At the HSE03 level, Pd2Ir19Hf14Sc14 (P-1, No. 2) (middle pair) (remark: doubtful: it includes the strain energy of another functional's geometry) shows an energy change ΔE on forming the pair from isolated defects of 0.063 eV.
At the r2SCAN+SOC level, Zn3Au2Cu16Pt3 (C2, No. 5) (far pair) (remark: doubtful: it includes the strain energy of another functional's geometry) shows an energy change ΔE on forming the pair from isolated defects of -0.049 eV.
At the r2SCAN level, Hf15Te10Br2 (Cm, No. 8) (close pair) (remark: doubtful) shows an energy change ΔE on forming the pair from isolated defects of 0.037 eV.
According to PBEsol, Pd2Au16In9 (Cm) (far pair) (remark: doubtful: the cells may differ in a second way, such as a distortion that only some of them made, so their differences needn't come from the stated change) has an energy change ΔE on forming the pair from isolated defects of -0.045 eV.
At the r2SCAN level, PtNi8Si3 (P1, No. 1) (close pair) (remark: doubtful: the cells may differ in a second way, such as a distortion that only some of them made, so their differences needn't come from the stated change) shows an energy change ΔE on forming the pair from isolated defects of -0.160 eV.
According to LDA, Sn2Cd2Pb4AsTe7 (P1, No. 1) (close pair) (remark: doubtful: the reference from which the result counts may be unsound) has an energy change ΔE on forming the pair from isolated defects of 0.106 eV.
At the r2SCAN level, Mg4B15Ge (Cm, No. 8) (middle pair) (remark: doubtful) shows an energy change ΔE on forming the pair from isolated defects of -1.210 eV.
According to HSE06, Al21Si2P10As9 (P3, No. 143) (far pair) (remark: doubtful: it includes the strain energy of another functional's geometry) has an energy change ΔE on forming the pair from isolated defects of -0.125 eV.
At the PET-OMat-S (machine-learned potential) level, AuZn4P7 (P1, No. 1) (middle pair) shows an energy change ΔE on forming the pair from isolated defects of -0.098 eV.
At the PET-OMat-S (machine-learned potential) level, Be8PO7 (Cm, No. 8) (far pair) (remark: doubtful: the cell, or its vacuum, may be too small for this result) shows an energy change ΔE on forming the pair from isolated defects of -1.496 eV.
According to HSE06, La8SiSb5Bi2 (Ibam, No. 72) (close pair) (remark: doubtful: it includes the strain energy of another functional's geometry) has an energy change ΔE on forming the pair from isolated defects of 0.009 eV.
At the HSE06 level, Sn4Pd11Ta (P4/mmm, No. 123) (middle pair) (remark: doubtful: it includes the strain energy of another functional's geometry) shows an energy change ΔE on forming the pair from isolated defects of -0.009 eV.
According to HSE06, Sn5InO3F3Br3 (P1, No. 1) (close pair) (remark: doubtful: it includes the strain energy of another functional's geometry) has an energy change ΔE on forming the pair from isolated defects of -0.779 eV.
At the LDA level, NbSi7N8O4 (P1, No. 1) (far pair) (remark: doubtful: it includes the strain energy of another functional's geometry) shows an energy change ΔE on forming the pair from isolated defects of -0.453 eV.
At the LDA level, Mn3Ir2Pt10Ga (Pmm2) (far pair) (remark: doubtful: it includes the strain energy of another functional's geometry) shows an energy change ΔE on forming the pair from isolated defects of 0.115 eV.
According to SevenNet-0 (machine-learned potential), Nb9Bi2S16 (C2/m) (far pair) (remark: doubtful: it includes the strain energy of another functional's geometry) has an energy change ΔE on forming the pair from isolated defects of -0.192 eV.
According to r2SCAN+D3(BJ)-ATM, Ru4SeCl9Br2 (Pmm2, No. 25) (far pair) (remark: doubtful: it includes the strain energy of another functional's geometry) has an energy change ΔE on forming the pair from isolated defects of 0.083 eV.
At the rMS-RPBEl level, W4SiSe7 (C2/m, No. 12) (middle pair) (remark: doubtful: it includes the strain energy of another functional's geometry) shows an energy change ΔE on forming the pair from isolated defects of -0.573 eV.
According to BEEF-vdW, Ti2Al4Mg2SO11 (P1, No. 1) (far pair) (remark: doubtful: it includes the strain energy of another functional's geometry) has an energy change ΔE on forming the pair from isolated defects of -0.365 eV.
According to PBEsol, Ge2Si13As (P1, No. 1) (close pair) has an energy change ΔE on forming the pair from isolated defects of 0.021 eV.
At the HSE06 level, CaK8Se9 (P1, No. 1) (close pair) (remark: doubtful: it includes the strain energy of another functional's geometry) shows an energy change ΔE on forming the pair from isolated defects of 0.018 eV.
According to HSE06, Pd7SeTe8 (Cm) (far pair) (remark: doubtful: it includes the strain energy of another functional's geometry) has an energy change ΔE on forming the pair from isolated defects of 0.032 eV.
According to HSE06, a two-dimensional crystal of Zr6S3Se8Cl (close pair) (remark: doubtful: it includes the strain energy of another functional's geometry) has an energy change ΔE on forming the pair from isolated defects of 0.089 eV.
At the HSE06 level, GaZn7Ag4Mg4 (Immm, No. 71) (middle pair) (remark: doubtful: it includes the strain energy of another functional's geometry) shows an energy change ΔE on forming the pair from isolated defects of 0.013 eV.
At the PBEsol level, CdIn5Al2Sb8 (C2) (close pair) (remark: doubtful) shows an energy change ΔE on forming the pair from isolated defects of 0.109 eV.
At the PBEsol level, Cu2K4RaRb5Sb4 (Cm, No. 8) (middle pair) (remark: doubtful) shows an energy change ΔE on forming the pair from isolated defects of 0.101 eV.
According to MACE-MPA-0 (machine-learned potential), Nb3Fe3SO11 (P1, No. 1) (far pair) (remark: not the ground state; doubtful) has an energy change ΔE on forming the pair from isolated defects of 0.077 eV.
According to r2SCAN, Hf8Zr2C7N (Cc) (far pair) (remark: doubtful) has an energy change ΔE on forming the pair from isolated defects of 0.000 eV.
At the r2SCAN+rVV10 level, MoW2HfSi7As (Amm2, No. 38) (close pair) (remark: doubtful: the reference from which the result counts may be unsound) shows an energy change ΔE on forming the pair from isolated defects of 0.009 eV.
At the BEEF-vdW level, InAl9Ga2P6Sb6 (P1, No. 1) (close pair) (remark: doubtful: it includes the strain energy of another functional's geometry) shows an energy change ΔE on forming the pair from isolated defects of 0.029 eV.
According to HSE12, LuY7AsP3Te4 (C2/m, No. 12) (far pair) (remark: doubtful: it includes the strain energy of another functional's geometry) has an energy change ΔE on forming the pair from isolated defects of 0.014 eV.
According to HSE06, Pb7GaS4Te4 (P1, No. 1) (far pair) (remark: doubtful: it includes the strain energy of another functional's geometry) has an energy change ΔE on forming the pair from isolated defects of -0.360 eV.